When Sn₂ZrGe₃Se₁₂ in P1, no. 1 is calculated with r2SCAN, the E_form is -0.5 eV per atom.

We ran r2SCAN on RuRh₃Al₄ in P4/mmm, no. 123 and found that its E_form is -1.1 eV per atom.

We ran vdW-DF-cx on Y2CoMoO6 in R-3 (remark: not the ground state; doubtful: it includes the strain energy of another functional's geometry) and found that its E_form is -2.6 eV per atom.

When La₃ScAl₅Ga₆ in F222, no. 22 is calculated with r2SCAN (remark: doubtful: it includes the strain energy of another functional's geometry), the E_form is -0.6 eV per atom.